compound & system & functional & remark & result \\
\hline
clean Ru(0001) & reaction Hf(NMe2)4 → Hf(NMe2)3* + NMe2* (Hf(NMe2)4 = tetrakis(dimethylamido)hafnium) at a full inhibitor layer of C6H6 (bound by C6H6 → C6H6*; 2.5 per nm²), less one molecule per cell,, lateral cell area 1.57 nm², under 10 Pa of gas & transition-state theory on r2SCAN+rVV10 & not checked against measurements; the inhibitors move aside, over an unknown barrier; with estimated vibrations & base-10 logarithm of the Arrhenius A factor for reaction from the adsorbed precursor state in s⁻¹ at 250 °C 13.1; log10 of the first-order rate constant for reaction of the adsorbed species, in s⁻¹, at 250 °C 8.5 \\
a-SiO2 with a surface OH coverage of 4.1 per nm² & reaction O-H* + Hf(MeCp)2Me(OMe) → O-Hf(MeCp)2Me* + MeOH (Hf(MeCp)2Me(OMe) = methoxo(methyl)bis(methylcyclopentadienyl)hafnium), lateral cell area 1.45 nm², under 10 Pa of gas & transition-state theory on r2SCAN+rVV10 & this method missed its lab check on sticking probabilities; one patch of a glass that a learned potential made; the reference surface relaxed to a lower form; the slab has a lower form & base-10 logarithm of the Arrhenius A factor for reaction from the adsorbed precursor state in s⁻¹ at 250 °C 11.3; log10 of the first-order rate constant for reaction of the adsorbed species, in s⁻¹, at 250 °C 3.7 \\
amorphous Si3N4 with 4.3 NH2 and 4.3 NH per nm² & reaction RuO4 → RuO4* (in which the surface's Si-N bond parts) at a full inhibitor layer of 1,2,4-triazole (bound by triazole + NH2* → C2H2N3* + NH3; 3.4 per nm²), 1.16 nm² cell, gas at 10 Pa & transition-state theory on r2SCAN+rVV10 & not checked against measurements; a structure isn't fully relaxed; from a constrained structure, not a true saddle; its edge-sharing tetrahedra may be unusually reactive; one patch of a glass that a learned potential made; the slab has a lower form; with estimated vibrations & base-10 logarithm of the Arrhenius A factor for reaction from the adsorbed precursor state in s⁻¹ at 250 °C 12.3; log10 of the first-order rate constant for reaction of the adsorbed species, in s⁻¹, at 250 °C -19.7 \\
clean TiN(100) & reaction Mo(MeCp)(CO)2(NO) → Mo(MeCp)(CO)(NO)* + CO* (Mo(MeCp)(CO)2(NO) = dicarbonyl(methylcyclopentadienyl)(nitrosyl)molybdenum), lateral cell area 1.16 nm², under 10 Pa of gas & transition-state theory on r2SCAN+rVV10 & this method missed its lab check on sticking probabilities; with estimated vibrations & base-10 logarithm of the Arrhenius A factor for reaction from the adsorbed precursor state in s⁻¹ at 250 °C 13.2; log10 of the first-order rate constant for reaction of the adsorbed species, in s⁻¹, at 250 °C 0.8 \\
a-Al2O3 with a surface OH coverage of 7.2 per nm² & reaction O-[C2H5]* + MoCl5 → O-MoCl4* + [C2H5]Cl at a full inhibitor layer of iodoethane (bound by EtI + H* → C2H5* + HI; 4.5 per nm²), less one molecule per cell,, lateral cell area 1.11 nm², under 10 Pa of gas & transition-state theory on r2SCAN+rVV10 & not checked against measurements; one patch of a glass that a learned potential made; the slab has a lower form; with estimated vibrations & base-10 logarithm of the Arrhenius A factor for reaction from the adsorbed precursor state in s⁻¹ at 400 °C 12.0; log10 of the first-order rate constant for reaction of the adsorbed species, in s⁻¹, at 400 °C 4.2 \\
clean Mo(110) & reaction MoO2Cl2 → MoOCl2* + O* at a full inhibitor layer of 3-hexyne (bound by hexyne → C6H9* + ½ H2; 3.3 per nm²), lateral cell area 1.54 nm², under 10 Pa of gas & transition-state theory on r2SCAN+rVV10 & not checked against measurements; from a constrained structure, not a true saddle; the adsorbed precursor is ionized, so this holds only at about one per cell; the top may be a constrained point on the way into the layer; with estimated vibrations & base-10 logarithm of the Arrhenius A factor for reaction from the adsorbed precursor state in s⁻¹ at 400 °C 11.8; log10 of the first-order rate constant for reaction of the adsorbed species, in s⁻¹, at 400 °C 6.2 \\
a-HfO2 with a surface OH coverage of 6.7 per nm² & reaction O-[C4H12NSi]* + HfCpCl3 → O-Hf(C5H5)Cl2* + [C4H12NSi]Cl (HfCpCl3 = trichloro(cyclopentadienyl)hafnium) at a full inhibitor layer of bis(dimethylamino)dimethylsilane (bound by SiMe2(NMe2)2 + H* → SiC4H12N* + C2H7N; 1.7 per nm²), lateral cell area 1.19 nm², under 10 Pa of gas & transition-state theory on r2SCAN+rVV10 & not checked against measurements; an unconfirmed saddle; one patch of a glass that a learned potential made; with estimated vibrations & base-10 logarithm of the Arrhenius A factor for reaction from the adsorbed precursor state in s⁻¹ at 250 °C 12.0; log10 of the first-order rate constant for reaction of the adsorbed species, in s⁻¹, at 250 °C -7.0 \\
clean W(110) & reaction Hf(OtBu)4 → C16H35HfO4* + H* (by C-H scission; Hf(OtBu)4 = tetrakis(tert-butoxo)hafnium) at a full inhibitor layer of butylphosphonic acid (bound by BuPO3H2 → PC4H10O3* + ½ H2; 5.4 per nm²), less one molecule per cell,, lateral cell area 1.48 nm², under 10 Pa of gas & transition-state theory on r2SCAN+rVV10 & not checked against measurements; from a constrained structure, not a true saddle; the reference layer relaxed to a lower form; with estimated vibrations & base-10 logarithm of the Arrhenius A factor for reaction from the adsorbed precursor state in s⁻¹ at 250 °C 9.7; log10 of the first-order rate constant for reaction of the adsorbed species, in s⁻¹, at 250 °C -32.3 \\
clean Cu(111) & reaction Hf(NEtMe)4 → Hf(NEtMe)3* + NEtMe* (Hf(NEtMe)4 = tetrakis(ethylmethylamido)hafnium) at a full inhibitor layer of pyridine (bound by pyridine → C5H4N* + ½ H2; 4.7 per nm²), less one molecule per cell,, lateral cell area 1.48 nm², under 10 Pa of gas & transition-state theory on r2SCAN+rVV10 & not checked against measurements; from a constrained structure, not a true saddle; with estimated vibrations & base-10 logarithm of the Arrhenius A factor for reaction from the adsorbed precursor state in s⁻¹ at 250 °C 10.9; log10 of the first-order rate constant for reaction of the adsorbed species, in s⁻¹, at 250 °C -22.4 \\